First-principles data

Crystal; Space group; System; measured; Theory; Remark; Result
Ti7TeO16; P1; -; -; DFT (r2SCAN); -; heat of formation -3.0 eV/atom
BIG; Ia-3d; -; -; r²SCAN+rVV10; -; net magnetic moment μ 0.2 Bohr magnetons per atom
Hf3B2Te; P63/mmc; -; -; DFT (r2SCAN); -; volume per atom 17 Å3/atom
rock-salt PbTe; Fm-3m; -; density 8.164 g/cm³ (cubic, 298 K), cohesive energy 465 kJ/mol, or 2.41 eV per atom (heats of formation); r²SCAN+rVV10; -; "density 8.13 g/cc; energy relative to competing phases -282 meV per atom; crystal binding energy relative to isolated atoms 3.29 eV/atom"
SrFeGe2; P21/m; -; -; DFT (r2SCAN); -; heat of formation -0.3 eV/atom
CsTaWN4; P-3; -; -; r²SCAN+rVV10; -; "rigidity modulus 22 GPa; elastic modulus 56 GPa"
TlSr2TaO6; P21/c; -; -; DFT (r2SCAN); -; heat of formation -2.7 eV/atom
2H-tungsten sulfide selenide; P63mc; -; -; r²SCAN+rVV10; -; heat of formation -0.8 eV/atom
La3Bi2Se; P-3m1; -; -; r²SCAN+rVV10; -; B_0 59 GPa
arsenious sulfide; I213; -; -; r²SCAN+rVV10, without spin-orbit coupling, at 300 K; -; "electron effective mass for density of states calculations 3.05 m₀; DOS effective mass m_d* for holes 8.06 m₀"
Mg5In2; Ibam; -; -; r²SCAN+rVV10; -; "rigidity modulus 22 GPa; elastic modulus 56 GPa"
Zn4PtO6; Immm; -; -; hybrid DFT (HSE06); -; heat of formation -1.2 eV/atom
NaSnP; P-3m1; -; -; r²SCAN+rVV10; -; "density 3.79 g/cc; energy relative to competing phases 19 meV per atom; crystal binding energy relative to isolated atoms 3.09 eV/atom"
Ba3PtO4; I4/mmm; (1 0 3) facet; -; DFT (r2SCAN); may be polar; γ_surf 0.8 J m⁻²
zinc-blende boron monophosphide; F-43m; H_i center; -; r²SCAN, against HSE06's band edges; -; "donor level below the CBM 0.99 eV; deepest defect transition level, from the nearer of the VBM and CBM 0.98 eV; formation energy of H_i⁺ at the VBM 2.34 eV"
Mg2RuAl; P4mm; -; -; DFT (r2SCAN); -; net magnetic moment μ 0.0 Bohr magnetons per atom